DFT results

Crystal; Symmetry; Case; Functional; Result; measured
Zr3SiO4; Imm2; -; GGA-PBEsol; "unit cell dimension a 2.973 angstrom; lattice parameter b 12.44 angstrom; c lattice constant 5.376 angstrom; density 6.111 g cm⁻³; mean nearest-neighbor separation 2.218 angstrom"; -
YScN2; P4/mmm; -; GGA-PBEsol; "unit cell dimension a 3.315 angstrom; c lattice constant 4.674 angstrom; density 5.232 g cm⁻³; mean nearest-neighbor separation 2.337 angstrom; min. Y–1NN distance 2.337 angstrom; maximum first-shell bond length around yttrium 2.344 angstrom"; -
IrMoO5; Amm2; +4.5% biaxial strain in the (001) plane; GGA-PBE; "unit cell dimension a 3.945 angstrom; lattice parameter b 4.113 angstrom; c lattice constant 12.26 angstrom; density 6.147 g cm⁻³; mean nearest-neighbor separation 1.930 angstrom; min. O–1NN distance 1.780 angstrom"; -
GeO2; Cc; -; GGA-PBE; "unit cell dimension a 5.199 angstrom; lattice parameter b 9.032 angstrom; c lattice constant 8.639 angstrom; density 3.427 g cm⁻³; mean nearest-neighbor separation 1.760 angstrom; β (conventional cell) 91.36 deg"; GeO2 (rutile, P42/mnm): density = 6.277 g/cm³
NbVN2; Pmm2; -0.8% biaxial strain in the (001) plane; GGA-PBE; "unit cell dimension a 2.754 angstrom; lattice parameter b 2.845 angstrom; c lattice constant 4.961 angstrom; density 7.344 g cm⁻³; mean nearest-neighbor separation 2.127 angstrom; min. N–1NN distance 2.104 angstrom"; -
HfGeSi2O8; I-4m2; +1.6% (001) biaxial strain; GGA-PBE; "unit cell dimension a 6.548 angstrom; c lattice constant 5.966 angstrom; density 5.651 g cm⁻³; mean nearest-neighbor separation 1.720 angstrom; min. O–1NN distance 1.636 angstrom; maximum first-shell bond length around oxygen 1.654 angstrom"; -
Ga3AsP2O12; C2; -; r2SCAN meta-GGA; "unit cell dimension a 8.629 angstrom; lattice parameter b 4.896 angstrom; c lattice constant 11.20 angstrom; density 3.777 g cm⁻³; mean nearest-neighbor separation 1.623 angstrom; β (conventional cell) 90.11 deg"; -
Mg7Ti; P-6m2; +1.5% (0001) biaxial strain; GGA-PBE; "unit cell dimension a 6.451 angstrom; c lattice constant 4.984 angstrom; density 2.015 g cm⁻³; mean nearest-neighbor separation 3.097 angstrom; min. Ti–1NN distance 3.072 angstrom; maximum first-shell bond length around titanium 3.226 angstrom"; -